| crystal | system | functional | remark | core-level W 4f7/2 binding energy (from the Fermi level, calibrated to one measured line) [eV] | core-level W 4f7/2 binding-energy shift (relative to the substrate's own line) [eV] | initial-state part of the W 4f7/2 shift (relative to the substrate's own line) [eV] | final-state (screening) part of the W 4f7/2 shift (relative to the substrate's own line) [eV] |
|---|---|---|---|---|---|---|---|
| bare W(110) | surface W atom (bonded to 10 W, and to Si of the adsorbate; level with the adsorbate-free surface's top heavy atom) beside the adsorbed product of the step SiCl4 → SiCl3* + Cl*, coverage 0.88 per nm² | r²SCAN ΔSCF on r²SCAN+rVV10 geometries | its lab check passed, but had no case like this; the product may have lower forms | 30.86 | -0.53 | -0.46 | -0.07 |